First-principles data

Ba2MgPd (space group R3m) | PBEsol | density of states within about 0.2 eV of the Fermi level 0.695 states/eV per atom | mean Fermi velocity 3.315 10⁵ m/s | shear modulus (Hill average) 4.98 GPa | Young's modulus (Hill average) 13.59 GPa | elastic constant C11 31.64 GPa | elastic constant C12 23.95 GPa